r2SCAN, from the optical spectrum gives Rb2GeH2 (space group P-1) (wavelength: 555, thickness: 200) a plasma energy of the free electrons of 1.85 eV.
r2SCAN, from the optical spectrum gives nisbite (nickel diantimonide) a plasma energy of the free electrons of 4.88 eV.
r2SCAN+rVV10, from the optical spectrum predicts that Zn3In20SnO32 (space group P-43m) has a plasma energy of the free electrons of 1.90 eV.
r2SCAN, from the optical spectrum predicts that Li3CaMgGe4 (space group Amm2) has a plasma energy of the free electrons of 6.13 eV.
r2SCAN, from the optical spectrum gives HfTa2Fe3Sb3 (space group Imm2) (wavelength: 827, thickness: 10) a plasma energy of the free electrons of 2.31 eV.
r2SCAN, from the optical spectrum predicts that BaSrV2O6 (space group P6_3/mmc) has a plasma energy of the free electrons of 1.61 eV.
r2SCAN, from the optical spectrum predicts that Sc7O2N5 (space group Immm) has a plasma energy of the free electrons of 4.80 eV.
r2SCAN+rVV10, from the optical spectrum predicts that Sr3NdO4 (space group Pm-3m) has a plasma energy of the free electrons of 3.90 eV.
r2SCAN+rVV10, from the optical spectrum predicts that Tl3TaS2 (space group P-6m2) has a plasma energy of the free electrons of 5.34 eV.
r2SCAN, from the optical spectrum gives Pd3PtAl4 (space group I4/mmm) a plasma energy of the free electrons of 7.73 eV.
r2SCAN+D4, from the optical spectrum predicts that Th2Te5 (space group C2/m) has a plasma energy of the free electrons of 3.33 eV.
r2SCAN, from the optical spectrum gives AlReO4 (space group I-4m2) a plasma energy of the free electrons of 2.76 eV.
r2SCAN, from the optical spectrum predicts that La3CCl3 (space group I4132) has a plasma energy of the free electrons of 1.66 eV.
r2SCAN, from the optical spectrum gives LiYSnBi (space group P4/nmm) (wavelength: 1550, thickness: 10) a plasma energy of the free electrons of 4.31 eV.
r2SCAN, from the optical spectrum predicts that TiVRe2 (space group Fm-3m) has a plasma energy of the free electrons of 6.80 eV.
r2SCAN, from the optical spectrum gives Hg2TeF5 (space group C2) (wavelength: 326, thickness: 10) a plasma energy of the free electrons of 3.06 eV.